Simulation summary

one Y atom on free-standing monolayer graphene with three missing atoms forming a trivacancy, activated state for permeation through the membrane by r2SCAN+rVV10 -> absolute out-of-plane displacement from the sheet mid-plane 0.21 angstrom, q_Bader(Y) 1.91 e, minimum Y–C separation 2.17 angstrom, E_def(sheet) 2.40 eV
one Sb atom on unsupported monolayer h-BN with a hole formed by removing one N and its three neighbours, its 6 rim atoms each bonded to one H, adatom at its binding site by r2SCAN+rVV10 (remark: this method missed its lab check) -> absolute out-of-plane displacement from the sheet mid-plane 3.36 angstrom